DFT results

Compound & System & Theory & Remark & Mean energy of the minority-spin Mn d level in the valence band (above the valence band edge) [eV] & Bottom of the minority-spin Mn d level in the valence band (above the valence band edge) [eV] & Top of the minority-spin Mn d level in the valence band (above the valence band edge) [eV] & Filling of the minority-spin Mn d level in the valence band [%] & Share on Mn of the minority-spin Mn d level in the valence band [%] \\
\hline
Mn-doped Si (Fd-3m, 3.12 at.% substitutional Mn, 1.5×10²¹ cm⁻³) & neutral dopants on a regular lattice, r2SCAN cell of the dopant-free crystal, SOC off & r²SCAN & not checked against measurements; its carriers are neither clearly free nor bound; the valence band edge is ill-defined & -0.77 & -1.18 & -0.340 & 100 & 31 \\